Calculated properties

TM run on ScHfIr2 (space group No. 123), Ag atom occupying an Ir lattice site, 1/16 substitution (remark: doubtful: it includes the strain energy of another functional's geometry) finished: substitutional energy = 1.7 eV
DFT-r2SCAN run on CrRu3 (space group No. 187), Mo atom occupying a Cr lattice site, 1/9 substitution finished: substitutional energy = -0.4 eV
DFT-HSE06 run on LiH2OCl (space group No. 51), S atom occupying a Cl lattice site, 1/8 substitution finished: substitutional energy = 3.1 eV
PET-OMat-S (machine-learned potential) run on Rh2NiSn (space group No. 225), Cu atom occupying a Ni lattice site, 1/8 substitution finished: substitutional energy = -0.4 eV
DFT-r2SCAN run on Sr2AgGa3 (space group No. 69), Si atom occupying a Ga lattice site (site 1 of 2), 1/18 substitution finished: substitutional energy = -0.1 eV
DFT-HSE06 run on CaMgAl4 (space group F-43m), Sr substituting for Ca, 1 in 8 (remark: doubtful: it includes the strain energy of another functional's geometry) finished: substitutional energy = 0.3 eV
WC run on Ca2Pt3PdAl4 (space group No. 115), Au atom occupying a Pt lattice site (4-fold site), 1/12 substitution (remark: doubtful: it includes the strain energy of another functional's geometry) finished: substitutional energy = 0.9 eV
DFT-r2SCAN run on Ti2PdZn (space group No. 216), Mn atom occupying a Ti lattice site (next to 4 Pd and 4 Ti), 1/16 substitution finished: substitutional energy = 0.2 eV